Computed values

crystal  symmetry  system  theory  remark  result
a-SiO$_2$ (normal density, bond-switching model)  -  reaction Si-O + NH3 → Si-NH2 + H-O of one molecule with one Si-O bond, TS for attack on Si with 4 O ligands, at one bond of length 1.63 Å selected for a low transition state, leaving O attached to 2 Si at 131° relative to the bond  r2SCAN+rVV10  the glass is a bond-switching model  imaginary vibrational frequency with the remaining glass atoms frozen 166 1/cm; internuclear distance r between the attacked silicon and the leaving oxygen 2.47 Å; distance between the attacked Si and the N of the molecule 1.81 Å; separation of the migrating hydrogen from the molecule-derived nitrogen 1.08 Å; leaving O–transferred H separation 1.53 Å
Si$_3$N$_4$ on polar-face GaN  -  Ga dangling bond (backed by three N) (charge +1; 1.1 Å into the GaN from the interface at the Ga face (0001) of GaN; nearest its centre are Ga at 0.0 Å, N at 1.9 Å and N at 1.9 Å) in a stack  PBEsol on HSE06 geometries  atoms' shifts narrowly missed their lab check; one small model of the interface  initial-state contribution to the defect-induced N 1s binding-energy shift ΔE$_B$, averaged over 2 atoms at a distance of 3.7 Å from the defect center 0.33 eV
amorphous In-Ga-Zn-O (In:Ga:Zn = 5:1:3)  -  Zn atom (neighbours O at 1.87, 1.94 and 2.02 Å; nearest metal Ga at 2.63 Å; 1.96 Å from the defect) at an O vacancy (charge +1; the missing O was bonded to 2 In, 1 Ga and 1 Zn; nearest metals Ga at 1.8 Å, Zn at 2.0 Å, In at 2.5 Å, In at 3.0 Å and Ga at 3.5 Å)  HSE06 on r2SCAN geometries  a learned potential made the glass; this form is never the stable one in HSE06  s-orbital spin population in the atom's PAW sphere 0.033 electrons; α minus β p-electron population in the atom's PAW sphere 0.057 electrons; d-orbital spin population in the atom's PAW sphere 0.019 electrons
non-polar orthorhombic (Pbcn) HfO2 with Sc on 12.5% of the cation sites and F on 6.25% of the anion sites  -  stress-free, one quasi-random Hf28Sc4O60F4 cell  DFT-PBEsol  not checked against measurements  shortest edge length of the pseudo-cubic unit cell 4.902 Å; second-longest pseudocubic lattice parameter 5.208 Å; longest pseudocubic lattice parameter 5.714 Å
bare MgO(100)  -  reaction MgCl2* + PMe3(g) → MgCl2(PMe3)* at a top Mg atom (originally bonded to 5 O), 1.41 nm² cell  r2SCAN+rVV10  not checked against measurements; a state may be metastable  energy of reaction for ligand uptake -0.89 eV
Si2ON2  Cmc21  S on N's site  DFT-HSE06  the host's gap may be too narrow; this method missed its lab check  transition level ε(+/-) measured from the VBM 4.61 eV; transition level ε(+/-) measured down from the CBM 1.98 eV; transition level ε(-/3-) measured from the VBM 5.57 eV; transition level ε(-/3-) measured down from the CBM 1.03 eV
Ce-doped polar orthorhombic HfO$_2$ (Pca2₁) with Ce on 6.25% of cation sites  -  (001) layer biaxially strained by -3%, one Hf$_{30}$Ce$_2$O$_{64}$ quasirandom cell, no configurational averaging  DFT (LDA)  not checked against measurements  computed VBM–CBM gap (counting any defect levels) 2.23 eV
reaction Mo(CH2CHCH2)Cp(CO)2(g) + 3 CH3CH(CH3)OH(g) → Mo(s) + 3 CH3C(CH3)O(g) + 8/3 CH3CHCH2(g) + 2 CO(g)  -  -  rev-vdW-DF2  this method missed its lab check, putting depositions too far uphill  electronic energy change of the reaction, ΔE 2.76 eV; ΔG$_{rxn}$ (200 °C, each gas at 1 bar) -0.84 eV; ΔG$_{rxn}$ (300 °C, each gas at 1 bar) -1.52 eV; ΔG$_{rxn}$ (400 °C, each gas at 1 bar) -2.18 eV
HfSiO$_4$ (amorphous)  -  one Kr atom, guest in the most stable position of one cell, its centre 3.32 Å from the nearest atom of the empty glass, nearest guest–host pair Kr–O at 3.38 Å  r2SCAN+rVV10  not checked against measurements; a learned potential made the glass  insertion energy (from the gas phase, negative when bound) -0.38 eV; ZPE correction to E$_{sol}$ 0.01 eV
GaN  -  sodium incorporated on the gallium sublattice, charge -1, spin 1/2, about Cs symmetry, nucleus: Na with 4 N at 2.19 to 2.26 Å, part of the defect, 2.26 Å from the atom with the most spin  r2SCAN on HSE06 geometries  -  sodium-23 electric quadrupole coupling constant eQV_zz/h 5.43 MHz; spin density integrated over the atom's Voronoi cell 0.021 electrons
NH$_2$/NH$_3$-terminated AlN(0001) (3:1, one ligand on every top Al) after HF adsorption at 8.0 nm⁻²  -  1.00 nm² surface cell  r2SCAN+rVV10  the polar slab has an unscreened field  mean QTAIM (Bader) atomic charge of added H bonded to 1 N 0.40 e; d(H-N), mean for added H bonded to 1 N 1.022 Å
clean m-HfO$_2$($\bar{1}$11)  -  reaction Hf* + ZrCl4(g) → [1 Zr in Hf's place]* + HfCl4(g) at a top Hf atom (originally bonded to 6 O), 1.31 nm² surface cell  rev-vdW-DF2//r2SCAN+rVV10  not checked against measurements  reaction energy ΔE of the surface conversion -0.01 eV
the reaction SiC* → C* + Si* on Si-terminated MnP-type RhSi(011) (axes b < a < c)  -  -  harmonic transition-state theory on rev-vdW-DF2  this method missed its lab check on barriers  log10 of the site-normalized backward rate constant in s⁻¹ at unit coverages, 300 °C 10.0
the gas-phase dissociation ZnCl2(OMe2) → ZnCl2 + Me2O  -  -  B2GP-PLYP-D3(BJ)//ωB97X-D3(BJ)  not checked against measurements  energy required to break the bond at T = 0 K 0.77 eV
a-Al$_2$O$_3$ slab with 7.2 surface OH per nm²  -  Mo(CO)6 adsorbed on a full inhibitor layer of ethanethiol (bound by EtSH + OH* → C2H5S* + H2O; 4.5 per nm²), less one molecule per cell,, 1.11 nm² supercell  transition-state theory on optB88-vdW//r2SCAN+rVV10  not checked against measurements; one patch of a glass that a learned potential made; the slab has a lower form; with estimated vibrations  k$_B$ T² d ln k$_{des}$/dT for molecular desorption at 250 °C 0.72 eV; lg(k$_{des}$/s⁻¹), molecular desorption, T = 150 °C 7.9; lg(k$_{des}$/s⁻¹), molecular desorption, T = 250 °C 9.5; lg(k$_{des}$/s⁻¹), molecular desorption, T = 350 °C 10.6
amorphous indium zinc oxide with an atomic In:Zn ratio of 1:5  -  Zn atom (bonded to 4 O at 1.96 to 2.01 Å), no defects, quench #2  DFT-r2SCAN  such values missed their lab check; a learned potential made the glass; the sign means little, as η is near 1  ⁶⁷Zn quadrupole coupling constant (C_Q) 14.9 MHz; EFG tensor asymmetry 0.95
m-ZrO$_2$  -  aluminum incorporated on the zirconium sublattice adjacent to a hydrogen interstitial, charge 0, C1 symmetry, local vibrational mode: the highest of 2, mainly a stretch of O-H  DFT-r2SCAN  -  change in harmonic wavenumber upon deuteration at the defect's H site -995.5 1/cm; harmonic frequency ratio r = ω(H)/ω(D) for deuterium substitution of the defect's hydrogen 1.376; ¹⁶O → ¹⁸O isotope shift of the harmonic frequency for an O atom 0.97 Å from the defect H atom -11.2 1/cm
scission of surface-bound CCHCHCHCCC into surface-bound CCHCHCHC and C2 on the Al/Co termination of CoAl(110)  -  -  harmonic transition-state theory on r2SCAN+rVV10//rev-vdW-DF2  the same calculation in rev-vdW-DF2 missed its lab check on barriers; the energy of spin polarization is rev-vdW-DF2's; the program warned about an electronic state; the slab's lower magnetic state isn't used  log10 of the site-normalized backward rate constant in s⁻¹ at unit coverages, 300 °C 4.0
bare Ru(0001)  -  reaction Ru(dmbd)(CO)3 → C9H9O3Ru* + H* (by C-H scission; Ru(dmbd)(CO)3 = tricarbonyl(2,3-dimethylbutadiene)ruthenium) at a full inhibitor layer of 3-hexyne (bound by hexyne → C6H9* + ½ H2; 3.2 per nm²), less one molecule per cell,, 1.57 nm² cell  r2SCAN+rVV10  -  reacting C-H distance at the transition state 1.67 Å; reacting H-Ru distance at the transition state 1.76 Å; reacting C-Ru distance at the transition state 2.39 Å
atomic zinc adsorbed on rhodium (111)  -  -  r2SCAN+rVV10//rev-vdW-DF2  the same calculation in rev-vdW-DF2 missed its lab check on binding energies; the slab's lower magnetic state isn't used  ΔG of adsorption at 200 °C and a pressure of 10 Pa, harmonic adsorbate model -1.16 eV; ΔG of adsorption at 300 °C and a pressure of 10 Pa, harmonic adsorbate model -0.96 eV; ΔG of adsorption at 400 °C and a pressure of 10 Pa, harmonic adsorbate model -0.76 eV
hexafluoroacetylacetone (enol) adsorbed on bare Cu2O(111)  -  coverage 0.81 per nm², reacted: split into C5HO2F6 (on Cu) and H (on O), 1 O-H bond opened  RPBE-D3//r2SCAN+rVV10  not checked against measurements; other products may be lower  reactive adsorption energy relative to the gas-phase molecule (negative = exothermic) -1.31 eV
gaseous Ag(PH3)  -  name: (phosphine)silver  ωB97M-V without VV10//ωB97X-D3(BJ)  -  μ 3.88 D
gas-phase dissociation BF3(thf) → BF3 + THF  -  thf: tetrahydrofuran  r2SCAN-D4//ωB97X-D3(BJ)  not checked against measurements  energy required to break the bond at T = 0 K 0.74 eV
zinc-blende GaP  F-43m  Ti migration by the vacancy mechanism, path: the lowest for long-range travel, on Ga's site, paired with a vacancy of Ga, charge -2  DFT-PBEsol  not checked against measurements  lowest eigenvalue of the saddle-point elastic dipole tensor relative to the orientation-averaged ground state (positive for lattice expansion) -2.8 eV; intermediate principal value of the saddle-point elastic dipole tensor relative to the orientation-averaged ground state (positive = expansive) 0.0 eV; max. principal value of the migration dipole tensor, transition state minus orientational average of the ground state (> 0 for expansion) 5.1 eV